Simulation summary

When gaseous SnH3Et (name: ethyltrihydridotin) is calculated with G0W0@ωB97X-D3(BJ)//ωB97X-D3(BJ) (remark: not checked against measurements), the binding energy of the occupied level numbered 2 from the HOMO, degenerate sets counted once is 11.5 eV, the binding energy of the occupied level numbered 3 from the HOMO, degenerate sets counted once is 12.9 eV, the binding energy of the occupied level numbered 4 from the HOMO, degenerate sets counted once is 13.3 eV, the binding energy of the occupied level numbered 5 from the HOMO, degenerate sets counted once is 14.6 eV, the binding energy of the occupied level numbered 6 from the HOMO, degenerate sets counted once is 15.5 eV and the binding energy of the occupied level numbered 7 from the HOMO, degenerate sets counted once is 16.8 eV. We ran G0W0@ωB97X-D3(BJ)//ωB97X-D3(BJ) on gaseous Mg(NHMe)2 (name: bis(methylamido)magnesium) (remark: not checked against measurements) and found that its binding energy of the occupied level numbered 2 from the HOMO, degenerate sets counted once is 11.0 eV, its binding energy of the occupied level numbered 3 from the HOMO, degenerate sets counted once is 11.7 eV, its binding energy of the occupied level numbered 4 from the HOMO, degenerate sets counted once is 13.6 eV, its binding energy of the occupied level numbered 5 from the HOMO, degenerate sets counted once is 13.7 eV, its binding energy of the occupied level numbered 6 from the HOMO, degenerate sets counted once is 14.2 eV and its binding energy of the occupied level numbered 7 from the HOMO, degenerate sets counted once is 15.3 eV. We ran G0W0@ωB97X-D3(BJ)//ωB97X-D3(BJ) on gaseous SnOBr2 (name: dibromooxotin) (remark: not checked against measurements) and found that its binding energy of the occupied level numbered 2 from the HOMO, degenerate sets counted once is 11.5 eV, its binding energy of the occupied level numbered 3 from the HOMO, degenerate sets counted once is 11.5 eV, its binding energy of the occupied level numbered 4 from the HOMO, degenerate sets counted once is 11.8 eV, its binding energy of the occupied level numbered 5 from the HOMO, degenerate sets counted once is 12.5 eV, its binding energy of the occupied level numbered 6 from the HOMO, degenerate sets counted once is 12.6 eV and its binding energy of the occupied level numbered 7 from the HOMO, degenerate sets counted once is 13.4 eV. We ran G0W0@ωB97X-D3(BJ)//ωB97X-D3(BJ) on gaseous SnFI (name: fluoroiodotin) (remark: not checked against measurements) and found that its binding energy of the occupied level numbered 2 from the HOMO, degenerate sets counted once is 10.1 eV, its binding energy of the occupied level numbered 3 from the HOMO, degenerate sets counted once is 10.1 eV, its binding energy of the occupied level numbered 4 from the HOMO, degenerate sets counted once is 13.1 eV, its binding energy of the occupied level numbered 5 from the HOMO, degenerate sets counted once is 13.9 eV, its binding energy of the occupied level numbered 6 from the HOMO, degenerate sets counted once is 16.3 eV and its binding energy of the occupied level numbered 7 from the HOMO, degenerate sets counted once is 21.0 eV. We ran G0W0@ωB97X-D3(BJ)//ωB97X-D3(BJ) on gaseous Ga(CH2Ph)Cl2 (name: (benzyl)dichlorogallium) (remark: not checked against measurements) and found that its binding energy of the occupied level numbered 2 from the HOMO, degenerate sets counted once is 9.5 eV, its binding energy of the occupied level numbered 3 from the HOMO, degenerate sets counted once is 11.3 eV, its binding energy of the occupied level numbered 4 from the HOMO, degenerate sets counted once is 11.6 eV, its binding energy of the occupied level numbered 5 from the HOMO, degenerate sets counted once is 12.1 eV, its binding energy of the occupied level numbered 6 from the HOMO, degenerate sets counted once is 12.4 eV and its binding energy of the occupied level numbered 7 from the HOMO, degenerate sets counted once is 12.4 eV. We ran G0W0@ωB97X-D3(BJ)//ωB97X-D3(BJ) on gaseous Ga(OAc)3 (name: tris(acetato)gallium) (remark: not checked against measurements) and found that its binding energy of the occupied level numbered 2 from the HOMO, degenerate sets counted once is 11.5 eV, its binding energy of the occupied level numbered 3 from the HOMO, degenerate sets counted once is 11.7 eV, its binding energy of the occupied level numbered 4 from the HOMO, degenerate sets counted once is 12.0 eV, its binding energy of the occupied level numbered 5 from the HOMO, degenerate sets counted once is 14.1 eV, its binding energy of the occupied level numbered 6 from the HOMO, degenerate sets counted once is 14.1 eV and its binding energy of the occupied level numbered 7 from the HOMO, degenerate sets counted once is 14.2 eV. When gaseous Te(NH2)(OtBu) (name: amido(tert-butoxo)tellurium) is calculated with G0W0@ωB97X-D3(BJ)//ωB97X-D3(BJ) (remark: not checked against measurements), the binding energy of the occupied level numbered 2 from the HOMO, degenerate sets counted once is 9.9 eV, the binding energy of the occupied level numbered 3 from the HOMO, degenerate sets counted once is 10.3 eV, the binding energy of the occupied level numbered 4 from the HOMO, degenerate sets counted once is 11.2 eV, the binding energy of the occupied level numbered 5 from the HOMO, degenerate sets counted once is 12.3 eV, the binding energy of the occupied level numbered 6 from the HOMO, degenerate sets counted once is 12.6 eV and the binding energy of the occupied level numbered 7 from the HOMO, degenerate sets counted once is 13.2 eV. We ran G0W0@ωB97X-D3(BJ)//ωB97X-D3(BJ) on gaseous MgH(OiPr) (name: hydrido(isopropoxo)magnesium) (remark: not checked against measurements) and found that its binding energy of the occupied level numbered 2 from the HOMO, degenerate sets counted once is 10.7 eV, its binding energy of the occupied level numbered 3 from the HOMO, degenerate sets counted once is 12.6 eV, its binding energy of the occupied level numbered 4 from the HOMO, degenerate sets counted once is 13.3 eV, its binding energy of the occupied level numbered 5 from the HOMO, degenerate sets counted once is 13.6 eV, its binding energy of the occupied level numbered 6 from the HOMO, degenerate sets counted once is 14.5 eV and its binding energy of the occupied level numbered 7 from the HOMO, degenerate sets counted once is 15.1 eV. We ran G0W0@ωB97X-D3(BJ)//ωB97X-D3(BJ) on gaseous SrCl2 (name: strontium dichloride) (remark: not checked against measurements) and found that its binding energy of the occupied level numbered 2 from the HOMO, degenerate sets counted once is 10.9 eV, its binding energy of the occupied level numbered 3 from the HOMO, degenerate sets counted once is 11.7 eV and its binding energy of the occupied level numbered 4 from the HOMO, degenerate sets counted once is 22.9 eV.